Simulation summary

Crystal  Space group  Method  Result
orthorhombic palladium disulfide  Pbca, no. 61  r2SCAN+rVV10  bulk modulus 53 GPa
Pd4AuS  C2/c, no. 15  r²SCAN  electrons per atom (filled shells, Pd 4d) 9.2; band centre from the Fermi level (filled shells, Pd 4d) -2.77 eV; electrons per atom (filled shells, Au 5d) 9.8; band centre from the Fermi level (filled shells, Au 5d) -3.85 eV; electrons per atom (filled shells, S 3p) 4.2; band centre from the Fermi level (filled shells, S 3p) -6.24 eV
LiUO2(PO4)  P-1  HSE  theoretical band gap 4.2 eV
BaPd6Ga4  P-6m2  r²SCAN  elastic constant (C11) 172 GPa; elastic constant (C12) 94.5 GPa; elastic constant (C13) 97.0 GPa; elastic constant (C33) 164 GPa; elastic constant (C44) 41.7 GPa